| formula | space group | method | theoretical band gap [eV] | lab value |
|---|---|---|---|---|
| AcOCl | P4/nmm | HSE06 | 5.69 | - |
| rhombohedral Ge2TeI2 | R-3m | HSE06 | 1.64 | - |
| trigonal Ti9N | P-3m1 | r2SCAN | 0.00 | - |
| monoclinic CaPtO2 | C2/m | HSE06 | 3.21 | - |
| SiO2 | I-42d | HSE06 | 7.72 | SiO2 (hexagonal, P3121): band gap = 8.9 eV (direct) |
| triclinic Na2Mg(SeO4)2·2H2O | P-1 | HSE06 | 5.95 | - |
| rhombohedral Na2Ga2As2O | R3m | r2SCAN | 1.23 | - |
| tetragonal La2AgH2 | I4/mmm | r2SCAN+D3 | 0.00 | - |
| tetragonal Na4GeO4 | I-42m | HSE06 | 4.56 | - |
| orthorhombic KCu2ClF5 | Ima2 | r2SCAN+rVV10 | 0.00 | - |
| LiScMgPt | P4/nmm | r2SCAN | 0.00 | - |
| monoclinic CrWO4 | C2/m | r2SCAN+U | 1.54 | - |
| rhombohedral ZnHfTeO6 | R3 | r2SCANh | 4.63 | - |
| Li3BAs2Se8 | P-4 | DD-r2SCANH with spin-orbit coupling | 1.95 | - |
| orthorhombic BiCdS2Cl | Pnma | evGW0 | 3.14 | - |
| thorite (ThSiO4) | - | r2SCAN0 | 8.19 | - |
| orthorhombic InAlSnCl6 | Pna21 | HSEsol | 4.50 | - |
| rhombohedral AgPaF6 | R-3m | DD-r2SCANH with spin-orbit coupling | 7.64 | - |
| cubic K3AgO | Pm-3m | HSE06 | 1.42 | - |
| tetragonal ClOF3 | I-4 | r2SCAN+rVV10 | 4.23 | - |
| MnBe2 | Fd-3m | r2SCAN | 0.00 | - |
| rhombohedral Th2TeI2 | R-3m | PBE | 0.00 | - |
| Rb2SiF6 | Fm-3m | HSE06 | 9.59 | - |
| hexagonal Ca(OH)Cl | P63mc | HSE06 | 6.95 | - |